Calculated properties

Task: estimate the DFT (r2SCAN) result for the (001) surface of CeZr2N4 [C2/m].
Answer: surface energy per unit area 1.34 J/m^2

Task: estimate the r2SCAN+U result for the (1 0 3) surface plane of Cu₂HfO₄ [I4₁/a].
Answer: surface energy per unit area 1.74 J/m^2

Task: estimate the DFT (r2SCAN) result for the (112̄0) surface plane of Zr₃Ta₂Si₃C [P6₃/mcm].
Answer: surface energy per unit area 2.35 J/m^2

Task: estimate the DFT (r2SCAN) result for the (1 0 0) surface plane of Hf₂TiSi₂ [P4/mbm].
Answer: surface energy per unit area 2.24 J/m^2

Task: estimate the DFT (r2SCAN) result for the (001) surface of Ta8CuAu3 [Pmmm].
Answer: surface energy per unit area 1.85 J/m^2

Task: estimate the DFT (r2SCAN) result for the (0 1 0) surface plane of Zn₂BPN₄ [Pc].
Answer: surface energy per unit area 0.92 J/m^2

Q: What does r2SCAN+rVV10 give for the (1 0 1̄) surface plane of Na₅WSbSe₈ [C2]?
A: The surface energy per unit area is 0.32 J/m^2.

Task: estimate the DFT (r2SCAN) result for the (001) surface of GaAl3N4 [Pm].
Answer: surface energy per unit area 2.17 J/m^2